First-principles data

formula & symmetry & system & method & remark & result \\
\hline
the gas-phase dissociation ZnMe(dmp)⁺ → ZnMe⁺ + dmp & - & dmp: 3-dimethylaminopropyl & ωB97M-V//ωB97X-D3(BJ) & not checked against measurements & 0 K dissociation energy 3.37 eV \\
monoclinic HfO$_{2}$ & - & Sn$_{Hf}$-H$_{i}$ complex, charge 0, spin 1/2, about C1 symmetry, nucleus: Sn with 6 O at 2.05 to 2.34 Å, part of the defect and with the most spin & DD-PBE0 on HSE06 geometries & this charge is never the stable one; the isotropic part lacks core polarization & ¹¹⁹Sn isotropic hyperfine parameter -25811 MHz; anisotropic ¹¹⁹Sn hyperfine coupling constant b (A∥ = a + 2b) -69.0 MHz \\
gas-phase reaction SnMe4 + H2S → SnMe3(SH) + CH4 & - & - & ωB97M-V//PBE0-D3(BJ) & not checked against measurements; the barrier from the reactants' complex may be much higher & ΔH^‡ at 298 K for one step, referenced to isolated reactants 151.3 kJ mol⁻¹; apparent Gibbs free energy barrier of the single step at 298 K and 1 bar, relative to infinitely separated reactants 191 kJ mol⁻¹; apparent Gibbs free energy barrier of the single step at 500 K and 1 bar, relative to infinitely separated reactants 218 kJ mol⁻¹; apparent Gibbs free energy barrier of the single step at 700 K and 1 bar, relative to infinitely separated reactants 243 kJ mol⁻¹ \\
monoclinic HfZrO$_{4}$ & No. 7 & point defect Cu$_{i}$, ordered phase of the alloy, lowest-energy point on the hopping path & DFT-HSE06 & a rival form or path lies close; not checked against measurements & minimum principal component of the elastic dipole tensor, charge state +1, Fermi level at the valence band maximum (positive for expansion) 9.9 eV; second-largest principal value of the elastic dipole tensor P$_{ij}$ at q = +1 with the Fermi level at the valence band edge (positive sign for expansion) 10.7 eV; largest principal elastic dipole component, q = +1, Fermi level referenced to and set at the VBM (positive sign for lattice dilation) 16.2 eV \\
isolated neutral Al–Ar diatomic system & - & collision treated classically, repulsive wall only, lowest state found, as a function of relative translational energy & scalar-relativistic MP2 & not checked against measurements & cross section for momentum transfer at an energy of 100 eV 3.28 Å²; cross section for momentum transfer at an energy of 300 eV 1.67 Å²; cross section for momentum transfer at an energy of 1000 eV 0.736 Å² \\
hexagonal Ru & No. 194 & point defect C$_{i}$ & DFT-PBEsol & not checked against measurements & formation energy relative to the most stable C site 0.00 eV \\
amorphous SiO$_{2}$ with 4.1 OH/nm² & - & reaction O-[C8H11O2Si]* + Hf(NMe2)4 → O-Hf(NMe2)3* + [C8H11O2Si]NMe2 (Hf(NMe2)4 = tetrakis(dimethylamido)hafnium) at a full inhibitor layer of trimethoxy(phenyl)silane (bound by SiPh(OMe)3 + H* → SiC8H11O2* + CH4O; 2.1 per nm²), less one molecule per cell,, 1.45 nm² slab cell, gas phase at 10 Pa & transition-state theory on rev-vdW-DF2//r2SCAN+rVV10 & not checked against measurements; from a constrained structure, not a true saddle; one patch of a glass that a learned potential made; the reference layer relaxed to a lower form; the slab has a lower form; with estimated vibrations & log10 of the net turnover frequency in s⁻¹ at 150 °C, neglecting competing reactions -8.2; log10 of the net turnover frequency in s⁻¹ at 250 °C, neglecting competing reactions -7.5; log10 of the net turnover frequency in s⁻¹ at 350 °C, neglecting competing reactions -7.0 \\
MoOBr$_{3}$* → MoOBr$_{2}$* + Br* on the Mo/Si-terminated (110) surface of tetragonal MoSi$_{2}$ & - & - & RPBE//rev-vdW-DF2 & this method puts whole depositions too far uphill & energy change of the surface reaction, each species adsorbed on its own 0.14 eV \\
Sc substituting for Al at the asymmetric 35.4° grain boundary (1 -4 1)/(-11 -4 5) (Σ27) in L12 Al3Sc & - & most stable configuration found, antisite areal density 0.94 nm⁻² & RPBE & not checked against measurements & mean energy of segregation per antisite defect from a substitutional lattice site in bulk Al$_{3}$Sc (negative if exothermic) -1.37 eV \\
monoclinic ZrO$_{2}$ & No. 14 & point defect V$_{Zr}$, spin-polarized, total moment 0 μB at charge state 0 and 1 μB at charge state -1 & DD-r2SCAN & a lower electronic state was found; one vibration describes it poorly; from an extrapolated curve; such values missed their lab check & Huang–Rhys factor in charge state -1, starting from the geometry of charge state 0 130 \\
gaseous SnMeI3 & - & name: triiodo(methyl)tin & PBE0-D3(BJ)//ωB97X-D3(BJ) & not checked against measurements & ionisation energy (vertical) 9.02 eV; IP_ad 8.78 eV; adiabatic electron affinity E$_{ea}$ 2.22 eV \\
Σ25 (710)[001] symmetric tilt grain boundary in diamond-cubic Si & - & - & DFT-HSE06 & not checked against measurements & interfacial energy of the grain boundary 0.738 J/m² \\
gaseous Sb(OEt)2 & - & name: diethoxoantimony & ωB97M-V//ωB97X-D3(BJ) & - & weight of Sb-centered 5p orbitals in the relaxed anion's excess-electron orbital 92 %; RMS radius of the excess-electron orbital in the relaxed anion 2.0 Å \\
adsorbate-free β-Si$_{3}$N$_{4}$(0001) surface & - & band of the rock of CH3 bonded to N (the 2nd highest in wavenumber of 3 such; 6 modes per cell) at the reacting site after the step Hf(NEtMe)4 → Hf(NEtMe)3* + NEtMe*, cell area 1.5 nm² & r2SCAN+rVV10 & the product may have lower forms & assigned motion's contribution to the vibrational band 49 % \\
amorphous TiO$_{2}$ with 4.1 OH/nm² & - & reaction O-H* + Ru(cymene)(chd) → O-Ru(cymene)(chd·H)* (Ru(cymene)(chd) = (1,3-cyclohexadiene)(p-cymene)ruthenium), 1.46 nm² supercell & r2SCAN+rVV10 & this method missed its lab check on barriers; a lower path may exist; one patch of a glass that a learned potential made & surface reaction barrier starting from the adsorbed state 0.43 eV; apparent barrier (transition state vs. separated reactants) -0.86 eV \\
wurtzite GaN & No. 186 & As$_{N}$-V$_{N}$ complex, charge 0, spin 1/2, about Cs symmetry, nucleus: As with 4 Ga at 2.27 to 2.31 Å, part of the defect, 3.56 Å from the atom with the most spin & r2SCAN on HSE06 geometries & the isotropic part lacks core polarization; in a test radical the isotropic part was over 25% off the all-electron value & ⁷⁵As isotropic hyperfine coupling constant a$_{iso}$ -20.5 MHz; axial component T of the As-75 hyperfine tensor (A∥ = a$_{iso}$ + 2T) -1.53 MHz \\
In$_{2}$O$_{3}$ (amorphous) & - & O atom (neighbours In at 2.05 Å (which has 4 O), In at 2.12 Å (6 O), In at 2.20 Å (5 O); 2.12 Å from the defect) at an O vacancy (charge +2; the missing O was bonded to 4 In; nearest metals In at 2.2 Å, In at 2.5 Å, In at 2.9 Å, In at 3.0 Å and In at 3.6 Å), broadening of 1 eV, energy axis shifted so the ZnO peak matches experiment & r2SCAN with a full core hole & such values missed their lab check; a learned potential made the glass & leading-edge position of the O K-edge XAS at σ$_{abs}$ = 0.25 Mb 531.18 eV; spectral centroid E$_{c}$ of the oxygen K-edge absorption in the range 528 to 548 eV 538.20 eV; energy of the 1st of 3 peaks in the oxygen K-edge X-ray absorption spectrum 532.8 eV; O K-edge absorption peak energy (2nd of 3 peaks) 538.0 eV; energy of the 3rd of 3 absorption maxima at the oxygen K edge 546.6 eV \\
GeCl$_{2}$ + I channel of gas-phase GeCl$_{2}$I dissociation & - & - & r2SCAN-D4//ωB97X-D3(BJ) & not checked against measurements & bond strength (BDE, 0 K) 0.99 eV \\
layered hexagonal (held flat) Al0.67Sc0.33N with Lu on 2.08% of the cation sites & - & stress-free, one quasi-random Al31Sc16LuN48 cell & HSE06 on r2SCAN+rVV10 geometries & not checked against measurements & energy above the wurtzite phase 72.3 meV per formula unit \\
rock-salt ZrN & Fm-3m & C on N's site next to a vacancy of N, in the lowest form on its migration path & RPBE & a rival form or path lies close; not checked against measurements & V$_{rel}$ 2.3 Å3 \\
reaction Ti(CH3CH(CH3)O)2(NH3)* → Ti(CH3CH(CH3)O)2* + NH3* on N/Ti-terminated TiN(100) & - & - & rev-vdW-DF2 & - & Ti-N bond length in the transition state (breaking bond) 2.60 Å; ν‡ (magnitude of the imaginary frequency, fixed slab) 167 cm^-1; net Bader charge on the adsorbate in the activated complex -0.02 e; change in forward activation energy on including zero-point energy -0.03 eV \\
gas-phase reaction Si(CH3)3(OCH3) + SiH3NHSiH3 → Si(CH3)3(N(SiH3)2) + CH3OH & - & second reactant: a molecular model of an imide bridge; surface modeled: silicon nitride & ωB97X-D3(BJ) & - & length of the reacting Si–O bond in the first reactant 1.66 Å; Mayer bond order (MBO) of the reactive Si–O bond in the first reactant 1.12; Si Hirshfeld charge (first reactant) 0.43 e; bond distance d(H–N) (reactant 2, reacting bond) 1.01 Å; H-N Mayer BO (reacting bond, reactant 2) 0.91 \\
gas-phase reaction Ga(NiPr2)3 → Ga(NHiPr)(NiPr2)2 + propene & - & - & r2SCAN-D4//PBE0-D3(BJ) & not checked against measurements & single-step barrier height in enthalpy at 298 K 254.2 kJ mol⁻¹ \\
amorphous InGaZnO$_{4}$ quenched at 3 K/ps & - & O atom (of a hydroxyl; neighbours In at 2.17 Å (which has 6 O), In at 2.18 Å (6 O), In at 2.37 Å (4 O); H at 0.990 Å; 0.99 Å from the defect) at interstitial H (charge -1; as a hydroxyl; nearest metals Zn at 2.2 Å, In at 2.6 Å, Ga at 2.6 Å, In at 2.7 Å and In at 2.8 Å) & DFT-r2SCAN & not checked against measurements; a learned potential made the glass; metals trap two of the electrons, and in HSE06 such forms are almost never as stable as charge +1; includes a lasting rearrangement of the glass; without the cell's charged background, about 0.2 eV higher per unit of positive charge; with the core hole its sign may differ & initial-state O 1s core-level shift (CLS) from the mean O binding energy in the defect-free film 0.86 eV; initial-state oxygen 1s core-electron binding energy minus that of the same atom without the defect 1.29 eV \\
RhCl(CO)$_{2}$* → RhCl(CO)* + CO* on Rh(111) precovered with 3.0 Cl atoms/nm² & - & surface cell area 1.01 nm² & harmonic transition-state theory on optB88-vdW//rev-vdW-DF2 & the same calculation in rev-vdW-DF2 missed its lab check on clean surfaces' barriers & log10(k$_{f}$/s⁻¹) at 200 °C 11.9; log10(k$_{f}$/s⁻¹) at 300 °C 12.1; log10(k$_{f}$/s⁻¹) at 400 °C 12.2; log10 of the reverse rate constant in s⁻¹ at 300 °C, per site at unit coverages 7.8; base-10 logarithm of the reaction probability per incident gas molecule at 300 °C, if not blocked by the layer 0.0 \\
parallel-stacked bilayer BN (Ab Bc registry) & - & at 2 GPa vertical pressure, sites listed from the bottom up, capitals for anions & DFT (LDA) & not checked against measurements & VBM relative to the vacuum level above -5.945 eV; conduction band minimum relative to the top vacuum level -1.682 eV \\
bare W(110) & - & surface W atom (bonded to 10 W, and to O of the adsorbate; 0.1 Å above the adsorbate-free surface's top heavy atom) beside reacted W(CO)6 (split into C5O5W (on W) and CO (on W)), coverage 0.88 per nm² & PBEsol ΔSCF on r2SCAN+rVV10 geometries & its lab check passed, but had no case like this; other products may be lower & W 4f7/2 XPS peak position on a Fermi-referenced binding-energy scale calibrated with one measured line 31.40 eV; ΔE$_{B}$(W 4f7/2) relative to the substrate line 0.01 eV \\
gas-phase reaction TiMe(NMe2)3 → Ti(NMe2)3 + Me & - & - & a collision-limit estimate on ωB97M(2)//PBE0-D3(BJ) & not checked against measurements & upper-limit estimate of log10(k$_{∞}$ / s⁻¹) at T = 200 °C -12.8; upper-limit estimate of log10(k$_{∞}$ / s⁻¹) at T = 300 °C -7.4; upper-limit estimate of log10(k$_{∞}$ / s⁻¹) at T = 400 °C -3.7 \\
bilayer van der Waals heterostructure of PtS$_{2}$ on GaS in the antiparallel AbbA CbA configuration & - & stacking sequence read from the bottom up, capital letters denote anions, lattice-matched by strain & rev-vdW-DF2 & not checked against measurements & VBM relative to the vacuum level above -6.209 eV; conduction band minimum relative to the top vacuum level -4.806 eV \\
Sn adatom on free-standing 1L 1H-WS$_{2}$ with one top-face S atom exchanged for O & - & - & HSE06+rVV10 on r2SCAN+rVV10 geometries & not checked against measurements; assumes that the spin changes freely & crossing barrier from the upper face to the lower face, with the landed adatom as initial state 6.54 eV; bottom-to-top penetration barrier (E$_{b}$) from the as-landed adsorbed state 6.46 eV \\
LiF(100) & - & ligand transfer F* + AlCl(CH3)2 → CH3* + AlFCl(CH3), which hands CH3 to a top Li atom (originally bonded to 5 F), 1.18 nm² surface cell & r2SCAN+rVV10 & - & ZPVE correction to the activation barrier from the adsorbed state 0.00 eV; ZPE correction to the transition-state energy (vs. separated reactants) 0.05 eV; ZPVE correction to the adsorption energy before reaction 0.04 eV; ΔZPE of reaction (separated reactants → separated products) -0.02 eV \\
aqueous HF + HCl etch step that breaks the Si-O bond of the SiO$_{2}$ model cluster Si(OSiH$_{3}$)F$_{2}$-OSiH$_{3}$ & - & 3 extra explicit H2O, [preassociated etchant] = 1 M, associative mechanism & LC-ωPBE-D3(BJ)/SMD//B3LYP-D4 & this method missed its lab check & ΔG of the product complex vs. separated reactants (25 °C) 37.8 kJ mol⁻¹ \\